DFT results

Crystal  Space group  Case  Functional  Result
Mn₂HfAs₂  I4/mmm  -  r²SCAN  energy of formation -0.14 eV per atom
SnVO₄  P4̄2₁m  superlattice period 2 + 2  MACE-MPA-0 (machine-learned potential)  volume 11.4 Å³ per atom
MnNi5  Amm2  -  PBEsol  energy of formation 0.01 eV per atom
Pb₃NBi  P6₃/mmc  -  r²SCAN  energy of formation 0.22 eV per atom